Compound; Symmetry; System; measured; Theory; Remark; Result
Co3Si; #221; +1.5% biaxial strain in the (111) plane, other dimensions held; -; PBEsol; -; "density of states within about 0.2 eV of the Fermi energy 1.436 states/eV per atom; mean carrier speed at the Fermi energy 1.839 10⁵ m/s; spin polarization P close to the Fermi level -37.23 %; maximum spin magnetic moment on a single atom 0.440 Bohr magnetons; energy relative to the unstrained structure 8.881 meV per atom; mean in-plane stress σ_∥ (positive = tensile) 8.780 GPa"
Cd4SnTe5; #71; -; -; r²SCAN; -; density of states within about 0.2 eV of the Fermi energy 0.159 states/eV per atom
Gd3AlC; Pm-3m; -3.6% biaxial strain in the (001) plane, other dimensions held; -; r²SCAN; -; "density of states within about 0.2 eV of the Fermi energy 0.437 states/eV per atom; spin polarization P close to the Fermi level -16.55 %; maximum spin magnetic moment on a single atom 7.023 Bohr magnetons; energy relative to the unstrained structure 39.71 meV per atom; mean in-plane stress σ_∥ (positive = tensile) -7.973 GPa"
Ta2VSiC4; #156; on the lattice of Ta2NbSiC4; -; LDA; -; density of states within about 0.2 eV of the Fermi energy 0.595 states/eV per atom
NiF3; Pm-3m; -; -; PBEsol; -; "density of states within about 0.2 eV of the Fermi energy 1.086 states/eV per atom; mean carrier speed at the Fermi energy 2.043 10⁵ m/s; spin polarization P close to the Fermi level -68.40 %; maximum spin magnetic moment on a single atom 0.410 Bohr magnetons"
Hf3Pb; Pm-3m; -; -; r²SCAN; -; "density of states within about 0.2 eV of the Fermi energy 0.829 states/eV per atom; mean carrier speed at the Fermi energy 3.343 10⁵ m/s"
CoPt3; #12; -; CoPt3 (L1_2 ordered, Pm-3m): ordered moment = 1.64 μB (for Co, bulk, chemically ordered, polarized neutron scattering); LDA; -; "density of states within about 0.2 eV of the Fermi energy 1.267 states/eV per atom; mean carrier speed at the Fermi energy 3.177 10⁵ m/s; spin polarization P close to the Fermi level -28.45 %; maximum spin magnetic moment on a single atom 1.937 Bohr magnetons"
full-Heusler LuPd2Sn; -; -; -; OFR2; -; "density of states within about 0.2 eV of the Fermi energy 0.431 states/eV per atom; mean carrier speed at the Fermi energy 5.808 10⁵ m/s"
YNiAgZn; #160; -; -; LDA; -; "density of states within about 0.2 eV of the Fermi energy 0.578 states/eV per atom; mean carrier speed at the Fermi energy 4.995 10⁵ m/s"
NiSnSb; #166; -; -; PBEsol; -; "density of states within about 0.2 eV of the Fermi energy 0.522 states/eV per atom; polycrystalline shear modulus in the Voigt-Reuss-Hill approximation 17.45 GPa; VRH Young's modulus 49.35 GPa; single-crystal elastic constant C11 118.6 GPa; single-crystal elastic constant C12 79.56 GPa; single-crystal elastic constant C13 90.83 GPa"
Ti4InO2S; #187; on the lattice of Ti4InN2S; -; HSE06; -; density of states within about 0.2 eV of the Fermi energy 0.552 states/eV per atom
Zr6HfAl; #187; -; -; rev-vdW-DF2; -; density of states within about 0.2 eV of the Fermi energy 0.809 states/eV per atom
MgScAu2; #225; -; -; HSE06; -; "density of states within about 0.2 eV of the Fermi energy 0.417 states/eV per atom; mean carrier speed at the Fermi energy 8.926 10⁵ m/s"
RuNi2Ge4; #166; -; -; vdW-DF2; -; density of states within about 0.2 eV of the Fermi energy 0.508 states/eV per atom
NbIr3; P63/mmc; -; -; mBEEF; doubtful; density of states within about 0.2 eV of the Fermi energy 0.313 states/eV per atom
PtPdNi2Si2; #99; -; -; r²SCAN; -; "density of states within about 0.2 eV of the Fermi energy 0.147 states/eV per atom; direction-averaged ω_p 3.650 eV; intraband plasma frequency ω_p (E ∥ ab) 3.829 eV; Drude plasma frequency for light polarized along c 3.263 eV; direction-averaged ρλ 27.78 10⁻¹⁶ Ω m²; basal-plane resistivity scaling figure of merit (ρ_0λ) 25.15 10⁻¹⁶ Ω m²"
Ir6SiGe; #121; -; -; r2SCAN-L; -; density of states within about 0.2 eV of the Fermi energy 0.607 states/eV per atom
CoSi; #12; -; -; MS-B86bl; -; "density of states within about 0.2 eV of the Fermi energy 0.386 states/eV per atom; mean carrier speed at the Fermi energy 2.293 10⁵ m/s"
La7In; #225; +4.5% uniaxial strain along [110], other dimensions held; -; r²SCAN; -; "density of states within about 0.2 eV of the Fermi energy 1.425 states/eV per atom; energy relative to the unstrained structure 10.46 meV per atom; stress along the uniaxial loading direction (positive for tension) 2.061 GPa"
YIr; #194; on the lattice of LaIr; -; r²SCAN; doubtful; density of states within about 0.2 eV of the Fermi energy 0.869 states/eV per atom
Nb2WMo4; #160; -; -; MS-PBEl; -; density of states within about 0.2 eV of the Fermi energy 0.465 states/eV per atom
A15 V3Ge; Pm-3n; -1.5% uniaxial strain along [001], other dimensions held; -; r²SCAN; -; "density of states within about 0.2 eV of the Fermi energy 1.355 states/eV per atom; energy relative to the unstrained structure 2.134 meV per atom; stress along the uniaxial loading direction (positive for tension) -4.190 GPa"
PtZn2Cu; #65; -; -; LDA; -; "density of states within about 0.2 eV of the Fermi energy 0.292 states/eV per atom; mean carrier speed at the Fermi energy 8.347 10⁵ m/s"
ZrS; #129; +1% biaxial strain in the (001) plane; -; r²SCAN; -; "density of states within about 0.2 eV of the Fermi energy 0.661 states/eV per atom; energy relative to the unstrained structure 3.502 meV per atom; mean in-plane stress σ_∥ (positive = tensile) 2.982 GPa"